* Hf0.5Zr0.5O2 in the monoclinic P21/c structure, Al content 6.25% of cation sites, oxygen-vacancy content 1.56% compensating and 3.12% uncompensated, per oxygen site, cell and ions relaxed to zero stress, single Hf15Zr15Al2O61 SQS cell: r2SCAN (remark: not checked against measurements) shortest lattice parameter of the pseudocubic cell 5.120 Å, b_pc (a_pc ≤ b_pc ≤ c_pc) 5.161 Å, long-axis lattice parameter of the pseudocubic cell 5.294 Å